Zn7PbO8 (P3m1) / MS0 / electron effective mass: 0.62 m0
TiLa2SrO6 (R-3) / r²SCAN (remark: doubtful) / electron effective mass: 2.00 m0